First-principles data

1. interstitial hydrogen near the interface between amorphous Al2O3 and the underlying amorphous SiO2, 3.0 Å into the amorphous Al2O3 from interface 1, bonded to 1 O at charge +1, bonded to 2 Al at charge -1: TASK (remark: one site in one model; a metastable level in HSE06; includes a wider rearrangement of the stack; the H stays a proton, with its electrons on the stack's own atoms; its depth differs with its charge; the same calculation in HSE06 missed its lab check) transition level above valence band of amorphous Al2O3 (+1/0) 4.20 eV